First-principles data

Mo₅NbTaP₇ [P3m1]; r²SCAN+SOC; average DOS within approximately ±0.4 eV of the Fermi level: 0.414 states/eV per atom
RuTiBa₂O₆ [P4/mmm], neutral native O interstitial, 30-atom host supercell; r²SCAN-L; average DOS within approximately ±0.4 eV of the Fermi level: 0.311 states/eV per atom; near-E_F spin polarization: -0.38 %; net spin magnetisation per cell: 2.81 μB; maximum spin magnetic moment on a single atom: 1.115 μB
Ba3Pb5 [Cmcm], As substituting for Pb (11-fold site), 1 in 20; DFT (LDA); average DOS within approximately ±0.4 eV of the Fermi level: 0.485 states/eV per atom
Bi₃IrO₇ [Cmcm], Se replacing Bi (4-fold site), substitution level 1/12; DFT-r2SCAN (remark: doubtful: the cell's symmetry or starting geometry may have kept it from a lower structure); average DOS within approximately ±0.4 eV of the Fermi level: 0.352 states/eV per atom
Sn₄Ni₃ [R3̄m], neutral Ni-on-Sn antisite defect (6-fold site), 28-atom host supercell; vdW-DF3-opt2; average DOS within approximately ±0.4 eV of the Fermi level: 0.530 states/eV per atom
dicobalt arsenide (Co₂As) [P6̄2m], P replacing As (site 1 of 2), substitution level 1/9; mBEEF; average DOS within approximately ±0.4 eV of the Fermi level: 0.663 states/eV per atom; near-E_F spin polarization: -41.43 %; net spin magnetisation per cell: 13.26 μB; maximum spin magnetic moment on a single atom: 1.228 μB
AlCuCoTi [F4̄3m]; DFT-PBEsol; average DOS within approximately ±0.4 eV of the Fermi level: 0.753 states/eV per atom
θ-TaN [P-6m2], Cr substituting for Ta, 1 in 18; GAM; average DOS within approximately ±0.4 eV of the Fermi level: 0.203 states/eV per atom
SnInMg₁₄ [P4/mmm], neutral Mg vacancy (site 1 of 5), 32-atom host supercell; TM (remark: doubtful); average DOS within approximately ±0.4 eV of the Fermi level: 0.397 states/eV per atom
MnCuZn6 [P4/mmm], Fe substituting for Mn, 1 in 4; DFT-PBEsol (remark: doubtful: it relaxed to a cell whose proportions differ from the given one's by over 8%); average DOS within approximately ±0.4 eV of the Fermi level: 0.425 states/eV per atom; near-E_F spin polarization: -35.90 %; net spin magnetisation per cell: 10.57 μB; maximum spin magnetic moment on a single atom: 2.945 μB
Ga₄Au₄Pd₃NiPt₄ [I4mm]; DFT-HSE06; average DOS within approximately ±0.4 eV of the Fermi level: 0.221 states/eV per atom; PtPdAuGa–PtNiAuGa mixing energy (P4mm endmembers as reference): 9.604 meV atom⁻¹
GaAu₄La₂Si₃ [C222], In replacing Si (4-fold site), substitution level 1/9; r²SCAN+SOC; average DOS within approximately ±0.4 eV of the Fermi level: 0.329 states/eV per atom
Sc3ZrGa12 [P4/mmm], neutral Sc vacancy (site 1 of 2), 32-atom cell; SOGGA; average DOS within approximately ±0.4 eV of the Fermi level: 0.400 states/eV per atom
WTa₆C₇ [P1̄], neutral C vacancy (site 2 of 4), 42-atom host supercell; DFT-r2SCAN; average DOS within approximately ±0.4 eV of the Fermi level: 0.322 states/eV per atom
RhPdBi4 [P4/mmm]; r²SCAN+rVV10+SOC; average DOS within approximately ±0.4 eV of the Fermi level: 0.495 states/eV per atom
WSi2C3 [P3m1], neutral C vacancy (next to 3 Si and 1 W), 24-atom cell; TM; average DOS within approximately ±0.4 eV of the Fermi level: 0.380 states/eV per atom